formula, space group, theory, ionization potential (IP) [eV]
Sn2TlBr5 (102) surface, "I4/mcm, tetragonal", r2SCAN+rVV10, 6.41